DFT results

Ta2O5 in Cmmm, No. 65, relaxed from Cmmm by GGA-PBE (remark: doubtful: it includes the strain energy of another functional's geometry) => enthalpy of formation -2.79 eV/atom [expt.: Ta2O5 (β, orthorhombic): formation enthalpy = -2047.3 kJ/mol, or -3.0313 eV/atom]
TiWO5 in Amm2, No. 38 by MACE-MPA-0 (machine-learned potential) (remark: without LO-TO splitting) => maximum zone-center phonon frequency (no LO-TO splitting) 800 cm^-1